DFT results

| Compound | Method | Remark | ΔE_ads from the free atom (negative = exothermic) [eV] |
|---|---|---|---|
| single W adatom on Sn-substituted Ta(110) (Sn in 1/4 of the top layer) | RPBE | the same calculation in r2SCAN+rVV10 missed its lab check on metal adatoms; the added element's arrangement is assumed | -5.300 |
| isolated Mo adatom on Ir(111) under 1.5% biaxial compressive strain | DFT (PBEsol) | the same calculation in r2SCAN+rVV10 missed its lab check on metal adatoms | -5.617 |
| single Co adatom on Al-substituted Mo(110) (Al in 1/4 of the top layer) | r²SCAN+rVV10 | this method missed its lab check on metal adatoms; functionals disagree on its spin; the added element's arrangement is assumed | -4.106 |
| lone ruthenium adatom on a pseudomorphic Au monolayer film on W(110) | DFT (PBEsol) | the same calculation in r2SCAN+rVV10 missed its lab check on metal adatoms; the added element's arrangement is assumed | -4.110 |
| single Pd_ad on Si(111) with all top-layer Si atoms singly H-terminated | DFT (PBEsol) | the same calculation in r2SCAN+rVV10 missed its lab check on metal adatoms; it lies within the top layers, so is no ordinary adatom | -3.862 |
| a single Cu adatom on Cu(111) with Al in a quarter of its top layer | DFT (PBEsol) | the same calculation in r2SCAN+rVV10 missed its lab check on metal adatoms; the added element's arrangement is assumed | -3.153 |
| individual O atom on the (111) surface of Pd | DFT (PBEsol) | not checked against measurements | -5.032 |
| a single Ru adatom on Co(0001) under 1.5% of biaxial tension | r²SCAN+rVV10 | this method missed its lab check on metal adatoms | -4.945 |
| individual Ru atom on the (111) surface of Rh | DFT (PBEsol) | the same calculation in r2SCAN+rVV10 missed its lab check on metal adatoms; functionals disagree on its spin | -5.356 |
| isolated Ir adatom on H-covered Ru(0001) (1 ML H, fcc sites) | r²SCAN+rVV10 | this method missed its lab check on metal adatoms; the adatom is metastable, as it's lower once it enters or rearranges the surface | -4.572 |
| single Mn adatom on θ-TaN(0001), with a full layer of NH in the places of the next N | r²SCAN+rVV10 | this method missed its lab check on metal adatoms; the program warned about an electronic state; the slab's magnetism may be an artefact; an idealized termination | -2.647 |
| H_1 on clean AlN(10-10) | r²SCAN+rVV10 | not checked against measurements | -2.562 |
| Bi_1 on monolayer MoS2 | r²SCAN+rVV10 | this method missed its lab check on metal adatoms | -0.324 |
| titanium adatom on graphene | DFT (PBEsol) | the same calculation in r2SCAN+rVV10 missed its lab check on metal adatoms | -2.101 |
| isolated Ru adatom on Ti(0001) under 1.5% biaxial compressive strain | DFT (PBEsol) | the same calculation in r2SCAN+rVV10 missed its lab check on metal adatoms; the program warned about an electronic state | -8.012 |
| Cu_1 on clean GaN(10-10) | DFT (PBEsol) | the same calculation in r2SCAN+rVV10 missed its lab check on metal adatoms | -2.387 |
| single Si adatom on a clean TiN(111) slab terminated by Ti | rev-vdW-DF2 | not checked against measurements; the program warned about an electronic state | -5.212 |
| individual Ir atom on the (111) surface of Al | RPBE | the same calculation in r2SCAN+rVV10 missed its lab check on metal adatoms; the adatom is metastable, as it's lower once it enters or rearranges the surface | -6.231 |
| Ir_1 on clean TiC(100) | r²SCAN+rVV10 | this method missed its lab check on metal adatoms | -5.036 |
| Ir_1 on clean TaC(100) | r²SCAN+rVV10 | this method missed its lab check on metal adatoms | -5.673 |
| a single Mo adatom on Ag(110) | r²SCAN+rVV10 | this method missed its lab check on metal adatoms; the adatom is metastable, as it's lower once it enters or rearranges the surface | -2.481 |
| Rh_1 on clean ZrN(100) | r²SCAN+rVV10 | this method missed its lab check on metal adatoms; the program warned about an electronic state | -4.537 |
| Cu_1 on monolayer MoTe2 | DFT (PBEsol) | the same calculation in r2SCAN+rVV10 missed its lab check on metal adatoms | -1.747 |